HSEsol run on KAgS (P-6m2, No. 187) finished: computed lowest direct bandgap = 1.26 eV, mass density = 4.05 g cm⁻³, E_hull (compound itself excluded from the hull) = 21 meV/atom
r2SCAN+U+rVV10 run on Sr2CrO3 (Immm) finished: computed lowest direct bandgap = 1.64 eV
r2SCANh run on Y2TiWO8 (I-4, No. 82) finished: computed lowest direct bandgap = 4.49 eV, mass density = 6.17 g cm⁻³, E_hull (compound itself excluded from the hull) = 1 meV/atom
r2SCAN run on Na2GeOS2 (Cmc21) finished: computed lowest direct bandgap = 3.41 eV
HSE06 run on ZnInGaS4 (R3m, No. 160) finished: computed lowest direct bandgap = 0.89 eV
HSE06 run on SrAl2Se4 (Cccm, No. 66) finished: computed lowest direct bandgap = 4.15 eV
r2SCAN+U run on KCuMn2O6 (C2/m) finished: computed lowest direct bandgap = 1.89 eV
PBE run on CaZn2As2 (P-3m1, No. 164) finished: computed lowest direct bandgap = 0.39 eV